Compound & Symmetry & System & Functional & Rigidity modulus [GPa] & Young's modulus [GPa] \\
\hline
hexagonal B4CScV2 & P63/mmc & nonmagnetic calculation & r²SCAN & 221 & 512 \\
LuBiO4 & P-1 & - & r²SCAN & 52.6 & 136 \\
tetragonal HfPt2Ru & P4/mmm & - & r²SCAN & 142 & 360 \\
orthorhombic B3HLiNb & Cmcm & - & r²SCAN & 90 & 213 \\
layered perovskite K2O7SrTa2 & - & - & r²SCAN & 61 & 155 \\
B2 MgSc & - & - & r²SCAN & 27 & 70 \\
tetragonal CoGa4ZnZr & P4/mmm & nonmagnetic calculation & r²SCAN & 74 & 185 \\
Th2Sb & I4/mcm & - & r²SCAN & 38 & 99 \\
monoclinic AlBeO6Re & P21 & - & r2SCAN+rVV10 & 27 & 66 \\
triclinic CNa2O3 & P-1 & - & PBE & 15.9 & 42 \\
rock salt LaTe & - & - & r²SCAN & 23 & 62 \\
Eu3TlO & Pm-3m & - & r²SCAN & 28.1 & 71 \\